Calculated properties

tetragonal Hf2PdPt5 (space group I4/mmm)
functional: HSE06 hybrid DFT
highest Gamma-point phonon wavenumber of the calculated cell: 204.2 cm⁻¹
mixing enthalpy with respect to Pm-3m HfPd3 and Pm-3m HfPt3: -14.33 meV/atom

monoclinic ordered CaHf0.5Zr0.5Sb0.5P1.5 (space group Pm), -0.5% (001) biaxial strain
functional: HSE06 hybrid DFT
mean atomic volume: 22.6 A^3/atom

CaLiAuAl (space group Cmc21)
functional: r2SCAN meta-GGA
density: 5.295 g/cc
average distance from each atom to its closest neighbor: 2.697 Å
a: 4.298 Å
b-axis lattice constant: 10.41 Å
unit-cell edge length c: 7.599 Å
average distance from the Li site to its 12 nearest neighbors: 3.101 Å

Y3ZrO (space group Pm-3m)
functional: r2SCAN meta-GGA
mean atomic volume: 22.7 A^3/atom

rhombohedral BaCu2Ga (space group R-3m)
functional: AM05
calculated band-gap energy: 0.00 eV

cubic VIrPb (space group F-43m)
functional: mBEEF
calculated minimum direct energy gap: 1.148 eV

cubic Cs2MgSnCl6 (space group Fm-3m)
functional: HSE06 hybrid DFT
a: 10.68 Å
density: 3.386 g/cc
average distance from each atom to its closest neighbor: 2.803 Å

Ti2Cr (space group Cmcm), +1.2% uniaxial strain along [010]
functional: TPSS
calculated band-gap energy: 0.00 eV

NbTiMo2 (space group F-43m)
functional: HSE06 hybrid DFT
bulk modulus K: 213 GPa

tetragonal Ge3C (space group P-4m2)
functional: HSE06 hybrid DFT
remark: doubtful: it includes the strain energy of another functional's geometry
mixing energy relative to Ge and C in the Fd-3m structure: 564.6 meV/atom

L10 AuCu, +2% uniaxial deformation along [100]
functional: AM05
remark: doubtful
total energy per atom referenced to zero strain: 2.089 meV/atom

hexagonal lithium monoboride (space group P63/mmc), constrained to the IrB lattice
functional: GGA-PBEsol
electronic DOS in a window of about ±0.2 eV centered on the Fermi energy: 0.430 states/eV per atom
mean magnitude of the group velocity on the Fermi surface: 5.763 10⁵ m/s

MnCo3Ga4 (space group P4/mmm)
functional: HISS
remark: doubtful
lowest Γ-point phonon frequency excluding acoustic modes (imaginary reported as negative): -103.5 cm⁻¹

monoclinic ordered AuBr1.5Cl0.5 (space group Pm)
functional: DFT-LDA
remark: doubtful: it relaxed to a cell whose proportions differ from the given one's by over 8%; without LO-TO splitting
highest optical phonon frequency at Γ: 232 cm⁻¹

Hf2Nb2Al3 (space group P6/mmm)
functional: GGA-PBEsol
bulk modulus K: 140 GPa

tetragonal CrNi2Ag (space group P4/mmm)
functional: r2SCAN+rVV10
electronic DOS in a window of about ±0.2 eV centered on the Fermi energy: 0.812 states/eV per atom
mean magnitude of the group velocity on the Fermi surface: 3.233 10⁵ m/s

Cs2AsOF5 (space group I4mm)
functional: r2SCAN meta-GGA
mean atomic volume: 20.5 A^3/atom

orthorhombic Hf2WAu (space group Cmmm)
functional: PET-MAD-S 1.6 (machine-learned potential)
mean atomic volume: 18.7 A^3/atom

triclinic LaSeO3F (space group P-1), -1.5% uniaxial deformation along [001]
functional: r2SCAN meta-GGA
remark: without LO-TO splitting
highest optical phonon frequency at Γ: 853 cm⁻¹

Au2InSn (space group I-4m2), on the lattice of Au2PdSn
functional: r2SCAN meta-GGA
product of resistivity and electron mean free path in the ab plane: 8.112 10⁻¹⁶ Ω m²
c-axis resistivity–mean free path product: 8.834 10⁻¹⁶ Ω m²

tetragonal ordered Cs0.5Rb0.5ZnBi (space group P4mm)
functional: HISS+SOC
mean atomic volume: 35.2 A^3/atom

NiWF6 (space group R-3)
functional: HSE06 hybrid DFT
calculated minimum direct energy gap: 2.136 eV
maximum local spin moment: 1.792 μB

tetragonal Ti4TaMo3Al2 (space group P4mm)
functional: HISS
calculated band-gap energy: 0.00 eV

orthorhombic LaY3C8 (space group Immm)
functional: HSE06 hybrid DFT
E_form: -0.26 eV per atom

cubic MgHf3N (space group Pm-3m)
functional: HSE06 hybrid DFT
calculated band-gap energy: 0.00 eV

rhombohedral LaPdCuZn (space group R3m), -3.6% (11-20) biaxial strain
functional: HSE06 hybrid DFT
mean atomic volume: 19.6 A^3/atom

tetragonal Ag5Cu (space group P4/mmm)
functional: EAM (force field)
Hill-averaged shear modulus G_H: 32.85 GPa
Hill-averaged Young's modulus: 89.63 GPa
c11: 167.2 GPa
c12: 67.33 GPa
c13: 98.63 GPa
c33: 126.8 GPa

monoclinic La3YAl4S12 (space group Pm)
functional: r2SCAN meta-GGA
remark: doubtful
electron band mass: 1.12 m_e

rhombohedral LaBiGa2O6 (space group R3)
functional: GGA-PBEsol
mean atomic volume: 11.8 A^3/atom

hexagonal mercuric oxide, +4.5% equibiaxial strain in (11-20), other strain components zero
functional: r2SCAN+D3(BJ)
remark: without LO-TO splitting
highest optical phonon frequency at Γ: 616 cm⁻¹

rhombohedral AlGeP (space group R3m), constrained to the AlSiP lattice
functional: HSE06 hybrid DFT
calculated band-gap energy: 1.18 eV

tetragonal Pb3GeTe8 (space group P422)
functional: r2SCAN+SOC
remark: doubtful: it includes the strain energy of another functional's geometry
mixing enthalpy with respect to I4/mcm PbTe2 and I4/mcm GeTe2: 7.469 meV/atom